Computed values

Ti2Ta2AlC3 (P63mc)
functional: DFT (r2SCAN)
crystal density: 8.75 g/cc
ΔE vs. competing phases: 10 meV atom⁻¹
atomisation energy per atom: 7.29 eV atom⁻¹
total DOS at the Fermi energy: 0.44 per eV per atom

TiHgInB (P-3m1)
functional: DFT (r2SCAN)
crystal density: 8.81 g/cc
ΔE vs. competing phases: 88 meV atom⁻¹
atomisation energy per atom: 3.85 eV atom⁻¹
total DOS at the Fermi energy: 0.17 per eV per atom

Mg4(CN2)3Cl2 (P-3m1)
functional: r²SCAN+rVV10
crystal density: 2.47 g/cc
ΔE vs. competing phases: 27 meV atom⁻¹
atomisation energy per atom: 5.17 eV atom⁻¹

V8Si3Te7 (Amm2)
functional: DFT (PBEsol)
crystal density: 5.91 g/cc
ΔE vs. competing phases: 102 meV atom⁻¹
total DOS at the Fermi energy: 0.26 per eV per atom

GaTi4Se8Cl3 (P3m1)
functional: r²SCAN+rVV10
crystal density: 4.11 g/cc
ΔE vs. competing phases: 64 meV atom⁻¹
atomisation energy per atom: 4.30 eV atom⁻¹
total DOS at the Fermi energy: 0.11 per eV per atom

MgZn2Te2Se (P3m1)
functional: DFT (r2SCAN)
crystal density: 4.85 g/cc
ΔE vs. competing phases: 19 meV atom⁻¹
atomisation energy per atom: 2.80 eV atom⁻¹

Sr2ThIr8PbGe6Si2 (P4/mmm)
functional: DFT (PBEsol)
crystal density: 12.16 g/cc
ΔE vs. competing phases: 66 meV atom⁻¹
total DOS at the Fermi energy: 0.36 per eV per atom

Ba26YO26N (Fm-3m)
functional: r²SCAN0
crystal density: 6.05 g/cc

LiNd3SiS7 (P63)
functional: DFT (r2SCAN)
crystal density: 4.45 g/cc
ΔE vs. competing phases: -36 meV atom⁻¹

TlBi15O8F32 (P1)
functional: r²SCAN+rVV10
crystal density: 8.89 g/cc
ΔE vs. competing phases: 19 meV atom⁻¹
atomisation energy per atom: 3.99 eV atom⁻¹

Ba8Hf3Nb4O24 (Pm-3m)
functional: hybrid DFT (HSE06)
crystal density: 7.04 g/cc
ΔE vs. competing phases: 45 meV atom⁻¹

Cs3IrSn12 (Fm-3)
functional: r²SCAN+rVV10
crystal density: 5.34 g/cc
ΔE vs. competing phases: 129 meV atom⁻¹
atomisation energy per atom: 3.36 eV atom⁻¹

Mn5Sc3Ti4O16 (P2/m)
functional: DFT (r2SCAN)
crystal density: 4.37 g/cc
ΔE vs. competing phases: 55 meV atom⁻¹
atomisation energy per atom: 6.22 eV atom⁻¹
total DOS at the Fermi energy: 0.20 per eV per atom

MgSb2O6 (P42/mnm)
functional: DFT (r2SCAN)
crystal density: 5.99 g/cc
atomisation energy per atom: 4.60 eV atom⁻¹
experiment: density = 5.7 g/cm³ (bystromite, natural mineral)

Cs11Sb3O13 (P1)
functional: DFT (r2SCAN)
crystal density: 4.47 g/cc
ΔE vs. competing phases: 38 meV atom⁻¹
atomisation energy per atom: 3.54 eV atom⁻¹

Nb15CrMn16 (Fm-3m), spin-paired calculation
functional: DFT (r2SCAN)
crystal density: 8.61 g/cc
atomisation energy per atom: 4.66 eV atom⁻¹
total DOS at the Fermi energy: 0.456 per eV per atom